MgZn$_5$O$_6$ (C2/m); HSE06; formation energy -1.64 eV per atom
NbPo$_2$H (R3m), free-standing 2D crystal, 1-layer slab; rVV10; formation energy -0.11 eV per atom
In$_5$N$_2$PAs$_2$ (Imm2); SevenNet-0 (machine-learned potential); formation energy 0.03 eV per atom
Pd$_8$AuZn$_2$ (C2/m); r2SCAN+SOC (remark: doubtful: it includes the strain energy of another functional's geometry); formation energy -0.29 eV per atom